Simulation summary

* Ta-Mo-Co compound Ta2MoCo9 (P-3m1, trigonal), (0001) surface plane, 18.6 Å thick film: LDA work function 4.90 eV